Computed values

[DFT-LDA] W3MoGeSi7 (space group Pmm2) (remark: doubtful: it includes the strain energy of another functional's geometry): formation energy = -0.4 eV/atom
[TPSS] ordered PbGe0.5Si0.5 (space group No. 160): volume = 28 Å³/atom
[PBE+D3(BJ)] lithium tetrachlorogallate (space group No. 12): formation energy = -1.5 eV/atom
[LAK] ordered WS1.5Se0.5 (space group No. 156) (remark: doubtful: it includes the strain energy of another functional's geometry): formation energy = -0.7 eV/atom
[MACE-MPA-0 (machine-learned potential)] Chevrel-phase BaMo6S8, -0.5% (0001) biaxial strain: energy relative to the unstrained cell = 0.258 meV/atom, mean in-plane stress, positive in tension = -0.428 GPa
[PET-OMAD-S+D3(BJ) (machine-learned potential)] CaBe2As2 (space group P-3m1), +2% uniaxial strain along [0001]: lowest optical phonon at the zone centre (negative if imaginary) = 95.20 cm⁻¹
[GGA-PBE] Y2GeSiO7 (space group No. 6): shortest distance from Y to its first shell of neighbours = 2.204 Å, longest distance from Y to its first shell of neighbours = 2.543 Å
[DFT-LDA] B4AsN3 (space group No. 215): lowest optical phonon at the zone centre (negative if imaginary) = 379.4 cm⁻¹